Calculated properties

hydrogen interstitial defect in a-In-Zn-O, In/Zn = 2/1, model 7 (168 atoms/cell); r²SCAN (remark: a learned potential made the glass; not checked against measurements; the RPA puts such levels lower in energy); energy below the CB edge at which the formation energies of the most stable +1 site and the most stable -1 site cross (hydride only for charge -1): -1.34 eV